Simulation summary

Compound	Symmetry	Case	Functional	Remark	Result
wurtzite gallium mononitride	-	complex formed by a P-for-N substitution and a Cd-for-Ga substitution, charge 0, spin 1/2, about Cs symmetry, nucleus: P with 3 Ga at 2.22 to 2.23 Å and 1 Cd at 2.42 Å, part of the defect and with the most spin	HSE	the isotropic part lacks core polarization	isotropic ³¹P hyperfine coupling a 115 MHz; axial ³¹P hyperfine coupling b (A∥ = a + 2b) 198 MHz
O vacancy near the interface of SiO₂ on Si-strained Si₀.₅Ge₀.₅(001)	-	0.9 Å into the Si0.5Ge0.5 from interface 1, total charge 0, reaction: Si-Si + H2O → Si-OH + H-Si	r2SCAN + transition-state theory with a kT/h prefactor	one path at one site in one model; the bonds that change differ from those named; the reactants have a lower arrangement; not checked against measurements	log10 of the zero-point-corrected forward rate per second (at 125 °C) 9.6; log10 of the zero-point-corrected forward rate per second (at 400 °C) 11.2
beta-trisilicon tetranitride	-	Os-for-Si substitution, charge +2, spin 1, about Cs symmetry, nucleus: Si with 4 N at 1.71 to 1.76 Å, 3.02 Å from the atom with the most spin, mean of 2 alike	DD-PBE0 on HSE06 geometries	the ground state is unsure; the isotropic part lacks core polarization	isotropic ²⁹Si hyperfine coupling a -4.37 MHz; axial ²⁹Si hyperfine coupling b (A∥ = a + 2b) -1.17 MHz
amorphous Ga-Zn mixed oxide with a molar Ga-to-Zn ratio of 2:1	-	O atom (bonded to 1 Ga and 2 Zn; to 1 Ga and 3 Zn without the defect; 3.05 Å from the defect) at an O vacancy holding one H (charge -1; as H on metal; the missing O was bonded to 2 Ga and 2 Zn; nearest metals Ga at 1.6 Å, Ga at 2.1 Å, Zn at 2.4 Å, Zn at 3.3 Å and Zn at 3.4 Å)	r²SCAN	such values missed their lab check; a learned potential made the glass; metals trap two of the electrons; includes a lasting rearrangement of the glass	quadrupole coupling C_Q of ¹⁷O 4.08 MHz; field-gradient asymmetry η 0.55
lone Al ad-atom on Mg(0001)	-	-	r2SCAN+rVV10	-	distance to the nearest Mg atom (at the easiest hop's saddle) 2.87 Å; height above the clean surface's outermost atom (at the easiest hop's saddle) 2.15 Å; magnitude of its Hirshfeld spin moment (at the easiest hop's saddle) 0.00 μB
low-density amorphous structure of InGaZnO₄ at 4.75 grams per cubic centimetre	-	Ga atom (bonded to 4 O; to 5 O without the defect; 2.40 Å from the defect) at an O vacancy (charge +2; the missing O was bonded to 3 In and 1 Ga; nearest metals In at 2.0 Å, In at 2.2 Å, Ga at 2.4 Å, In at 2.8 Å and Zn at 3.6 Å)	r²SCAN	not checked against measurements; a learned potential made the glass; includes a lasting rearrangement of the glass; without the cell's charged background, about 0.2 eV higher per unit of positive charge; with the core hole its sign may differ	initial-state Ga 1s binding-energy shift (relative to its element's mean in the defect-free film) -0.21 eV; initial-state Ga 1s binding-energy shift (relative to the same atom without the defect) -0.23 eV
GeAsSe	Pnna, orthorhombic	Bi-for-Se substitution	r2SCAN+rVV10	-	distance from the Bi atom to its nearest neighbour, Ge (charge +1) 2.76 Å; displacement of the Bi atom from the lattice site (charge +1) 0.72 Å; distance from the Bi atom to its nearest neighbour, Ge (charge 0) 2.70 Å; displacement of the Bi atom from the lattice site (charge 0) 0.48 Å; distance from the Bi atom to its nearest neighbour, Ge (charge -1) 2.65 Å; displacement of the Bi atom from the lattice site (charge -1) 0.43 Å
the aqueous equilibrium [Au(C2H8NO)(OH)(H2O)2]³⁺ + C2H7NO ⇌ [Au(C2H7NO)2(H2O)]³⁺ + 2 H2O	-	ligand, in any protonation state: ethanolamine	DLPNO-CCSD(T)/CBS//B3LYP-D4 plus ωB97M-V/SMD solvation with no outer waters	the same calculation in ωB97M-V/SMD missed its lab check; the method's mean absolute error on like measurements is 9.5 log units; a structure keeps a stray imaginary mode	log10 of the binding constant at 25 °C 22.2
gaseous CoCpF	-	-	ωB97M-V//ωB97X-D3(BJ)	-	ground-state spin multiplicity 4
the reaction cyclo[C(CH3)(O)CHCHCHCH]* → cyclo[C(CH3)(O)CHCCHCH]* + H* on Rh(100)	-	-	optB88-vdW//rev-vdW-DF2	not checked against measurements	reaction energy (each species adsorbed separately) 0.54 eV
Ti₂AlN	P6₃/mmc, hexagonal	vacancy-mediated Mg diffusion, on Al's site, paired with a vacancy of Al	RPBE on r2SCAN geometries	the same calculation in r2SCAN missed its lab check; diffusion in real samples may be far faster	activation energy of diffusion with equilibrium vacancies (against bulk Al) 3.71 eV
CdTe (space group F-43m) doped with 9.0×10²⁰ cm⁻³ Br occupying 6.25% of the Te sublattice	-	periodic array of neutral dopants, at the undoped r2SCAN+rVV10 lattice, no spin-orbit coupling	HSE06 on r2SCAN geometries	not checked against measurements	Fermi level above the conduction band edge (undoped host with as many electrons in rigid bands) 1.191 eV; density of states at the Fermi level (undoped host with as many electrons in rigid bands) 4.8e+21 per eV per cm³